* Cu<sub>3</sub>CaO<sub>4</sub> (Pm-3n, no. 223), at 600 K: r2SCAN frequency below which heat is carried (50%) 96 cm-1, frequency below which heat is carried (90%) 261 cm-1
* Mg2CoF6 (R3), at 600 K: r2SCAN+U frequency below which heat is carried (50%) 64 cm-1, frequency below which heat is carried (90%) 202 cm-1
* Sr6TaO8 (Fm-3m), at 300 K: r2SCAN frequency below which heat is carried (50%) 46 cm-1, frequency below which heat is carried (90%) 216 cm-1
* TiNaCsO<sub>3</sub> (Cmcm, no. 63), at 600 K: r2SCAN frequency below which heat is carried (50%) 61 cm-1, frequency below which heat is carried (90%) 469 cm-1
* CrCoCuO<sub>4</sub> (P4<sub>1</sub>22, no. 91), at 600 K: r2SCAN+U frequency below which heat is carried (50%) 63 cm-1, frequency below which heat is carried (90%) 302 cm-1
* alpha-AlLi<sub>3</sub>H<sub>6</sub>, at 300 K: r2SCAN frequency below which heat is carried (50%) 104 cm-1, frequency below which heat is carried (90%) 181 cm-1
* Mg3P2 (P42/nmc), at 300 K: r2SCAN frequency below which heat is carried (50%) 65 cm-1, frequency below which heat is carried (90%) 137 cm-1
* CrB-type YSi (Cmcm), at 600 K: r2SCAN frequency below which heat is carried (50%) 88 cm-1, frequency below which heat is carried (90%) 133 cm-1